Computed values

| Crystal | Space group | measured | Theory | Result |
|---|---|---|---|---|
| Ag3Sn5P6 | I-43m | - | r2SCAN+rVV10 | density 5.72 g/cm³; energy above competing phases 12 meV/atom; cohesive energy 3.48 eV/atom |
| RbBiS2 | R-3m | - | r2SCAN meta-GGA | density 5.16 g/cm³; energy above competing phases -44 meV/atom; cohesive energy 3.14 eV/atom |
| tetragonal indium(II) telluride | - | density 6.29 g/cm³ (298 K) | r2SCAN+rVV10 | density 6.28 g/cm³; energy above competing phases 67 meV/atom; cohesive energy 2.95 eV/atom; states at Fermi level 0.02 per eV per atom |
| Ba2Be2ZrO6 | R-3m | - | r2SCAN meta-GGA | density 5.38 g/cm³; energy above competing phases 33 meV/atom; cohesive energy 6.34 eV/atom |
| CaFeTi2O6 | P42/nmc | - | r2SCAN+U | density 4.49 g/cm³; energy above competing phases 11 meV/atom |
| dicobalt boride | I4/mcm | density 8.05 g/cm³ (tetragonal) | r2SCAN meta-GGA | density 8.29 g/cm³; energy above competing phases 11 meV/atom; cohesive energy 5.40 eV/atom; states at Fermi level 0.41 per eV per atom |
| DyHgGa | P63mc | - | GGA-PBEsol | density 11.21 g/cm³; states at Fermi level 0.14 per eV per atom |
| germanium(II) sulfide | Cmc21 | GeS (amorphous): density 3.31 g/cm³ (freshly precipitated powder) | r2SCAN+D4 | density 4.02 g/cm³; energy above competing phases 24 meV/atom |
| trifluoramine | P63mc | - | r2SCAN+rVV10 | density 2.18 g/cm³; energy above competing phases -488 meV/atom; cohesive energy 2.43 eV/atom |
| SrRhAl3Si3 | Pmm2 | - | r2SCAN meta-GGA | density 4.09 g/cm³; energy above competing phases 33 meV/atom; cohesive energy 4.50 eV/atom; states at Fermi level 0.27 per eV per atom |
| B1 lutetium monotelluride | - | - | GGA-PBEsol | density 9.54 g/cm³; energy above competing phases 57 meV/atom; states at Fermi level 0.55 per eV per atom |
| PdBe2 | Fd-3m | - | DFT-LDA | density 7.20 g/cm³; energy above competing phases 60 meV/atom; states at Fermi level 0.46 per eV per atom |
| Li3Mg2ZnAs3 | I-4m2 | - | r2SCAN meta-GGA | density 3.55 g/cm³; energy above competing phases 12 meV/atom; cohesive energy 2.82 eV/atom |
| Mg2HgAs2 | Ibca | - | r2SCAN+rVV10 | density 5.47 g/cm³; energy above competing phases 103 meV/atom; cohesive energy 2.52 eV/atom |
| AgCdGaTe3 | Cm | - | r2SCAN+rVV10 | density 5.88 g/cm³; energy above competing phases 22 meV/atom; cohesive energy 2.86 eV/atom |
| La4In3 | R-3 | - | r2SCAN meta-GGA | density 6.79 g/cm³; energy above competing phases 38 meV/atom; cohesive energy 3.83 eV/atom; states at Fermi level 0.82 per eV per atom |